{"compound": "Sn4Al3Y2", "space_group": "Cmce", "method": "r²SCAN", "elastic shear modulus [GPa]": 28.7, "Young's modulus [GPa]": 75.2, "Poisson's ratio ν": 0.31, "density ρ [g/cm3]": 5.78, "bulk modulus [GPa]": 66.0, "A_U": 0.45}
{"compound": "MgTa4Pt5", "space_group": "P4/mmm", "method": "r²SCAN", "elastic shear modulus [GPa]": 116, "Young's modulus [GPa]": 296, "Poisson's ratio ν": 0.28, "density ρ [g/cm3]": 17.9, "bulk modulus [GPa]": 226, "A_U": 0.83}
{"compound": "AlZnCu2Pt2Ti2", "space_group": "P-4m2", "method": "r²SCAN", "elastic shear modulus [GPa]": 39.1, "Young's modulus [GPa]": 109, "Poisson's ratio ν": 0.40, "density ρ [g/cm3]": 10.3, "bulk modulus [GPa]": 177, "A_U": 6.1}
{"compound": "CuIrNi2Sc4", "space_group": "R-3m", "method": "r²SCAN", "elastic shear modulus [GPa]": 56.1, "Young's modulus [GPa]": 146, "Poisson's ratio ν": 0.30, "density ρ [g/cm3]": 7.07, "bulk modulus [GPa]": 122, "A_U": 0.00}
{"compound": "SnBa3P4", "space_group": "Pnma", "method": "r2SCAN+rVV10", "elastic shear modulus [GPa]": 23.9, "Young's modulus [GPa]": 59.6, "Poisson's ratio ν": 0.25, "density ρ [g/cm3]": 4.63, "bulk modulus [GPa]": 38.8, "A_U": 0.19}
{"compound": "CaRh2PdC", "space_group": "P4/mmm", "method": "r²SCAN", "elastic shear modulus [GPa]": 68.2, "Young's modulus [GPa]": 181, "Poisson's ratio ν": 0.33, "density ρ [g/cm3]": 8.36, "bulk modulus [GPa]": 169, "A_U": 0.69}
{"compound": "Nb2TaTi", "space_group": "F-43m", "method": "r²SCAN", "elastic shear modulus [GPa]": 29.6, "Young's modulus [GPa]": 83.3, "Poisson's ratio ν": 0.41, "density ρ [g/cm3]": 9.64, "bulk modulus [GPa]": 154, "A_U": 0.11}
{"compound": "Ba8As5Se", "space_group": "I-4", "method": "r2SCAN+rVV10", "elastic shear modulus [GPa]": 18.6, "Young's modulus [GPa]": 47.4, "Poisson's ratio ν": 0.27, "density ρ [g/cm3]": 5.30, "bulk modulus [GPa]": 34.8, "A_U": 0.36}
{"compound": "CsAs3O8", "space_group": "C2/c", "method": "r²SCAN", "elastic shear modulus [GPa]": 29.7, "Young's modulus [GPa]": 77.6, "Poisson's ratio ν": 0.31, "density ρ [g/cm3]": 4.56, "bulk modulus [GPa]": 65.5, "A_U": 1.1}
{"compound": "Pt3PdNi2", "space_group": "P4/mmm", "method": "r²SCAN", "elastic shear modulus [GPa]": 91.8, "Young's modulus [GPa]": 243, "Poisson's ratio ν": 0.32, "density ρ [g/cm3]": 16.2, "bulk modulus [GPa]": 230, "A_U": 0.51}
{"compound": "Cr5KSe8", "space_group": "C2/m", "method": "r²SCAN", "elastic shear modulus [GPa]": 30.4, "Young's modulus [GPa]": 76.2, "Poisson's ratio ν": 0.25, "density ρ [g/cm3]": 5.05, "bulk modulus [GPa]": 49.7, "A_U": 0.42}
{"compound": "C8H8NO9Pr", "space_group": "P-1", "method": "r2SCAN+rVV10", "elastic shear modulus [GPa]": 14.6, "Young's modulus [GPa]": 37.9, "Poisson's ratio ν": 0.30, "density ρ [g/cm3]": 2.63, "bulk modulus [GPa]": 29.5, "A_U": 2.4}
{"compound": "trigonal potassium lithium sulphate", "method": "r²SCAN", "elastic shear modulus [GPa]": 12.1, "Young's modulus [GPa]": 32.9, "Poisson's ratio ν": 0.36, "density ρ [g/cm3]": 2.40, "bulk modulus [GPa]": 39.4, "A_U": 6.2, "measured": "KLiSO4 (hexagonal, P63): density 2.39 g/cm³"}
{"compound": "BaRhSn2Ge", "space_group": "I4mm", "method": "r²SCAN", "elastic shear modulus [GPa]": 32.2, "Young's modulus [GPa]": 83.9, "Poisson's ratio ν": 0.30, "density ρ [g/cm3]": 7.38, "bulk modulus [GPa]": 70.3, "A_U": 0.05}
{"compound": "PtZnAsO6", "space_group": "P-31c", "method": "r²SCAN", "elastic shear modulus [GPa]": 66.1, "Young's modulus [GPa]": 175, "Poisson's ratio ν": 0.32, "density ρ [g/cm3]": 7.61, "bulk modulus [GPa]": 150, "A_U": 1.1}
{"compound": "Ga2Mg3Ba2", "space_group": "C2/m", "method": "r²SCAN", "elastic shear modulus [GPa]": 13.1, "Young's modulus [GPa]": 34.3, "Poisson's ratio ν": 0.31, "density ρ [g/cm3]": 3.83, "bulk modulus [GPa]": 29.1, "A_U": 6.4}